Calculated properties

the reaction Ru(CH3C(O)CHC(CH2)O)(acac)2* → Ru(acac)2* + CH3C(O)CHC(CH2)O* on Ru(10-11), acac: acetylacetonate
functional: harmonic transition-state theory on optB88-vdW//rev-vdW-DF2
remark: the same calculation in rev-vdW-DF2 missed its lab check on barriers
log10 of the backward rate constant in s⁻¹ (300 °C, per site at unit coverages): -0.6